crystal & case & method & remark & local s spin magnetization inside the PAW sphere [electrons] & spin-up minus spin-down p occupancy of the atom's PAW sphere [electrons] & d contribution to the atomic spin moment inside the PAW sphere [electrons] \\
\hline
a-InGaZnO$_4$ (low density, 4.75 g/cc) & Zn atom (neighbours O at 1.92, 1.97 and 2.01 Å; nearest metal In at 2.77 Å; 5.1 Å from the defect) at an O vacancy (charge +1; the missing O was bonded to 2 In, 1 Ga and 1 Zn; nearest metals Ga at 1.9 Å, Zn at 2.4 Å, In at 2.7 Å, In at 2.8 Å and Zn at 3.4 Å) & HSE06 on r2SCAN geometries & a learned potential made the glass; this form is never the stable one in HSE06 & 0.057 & 0.056 & 0.008 \\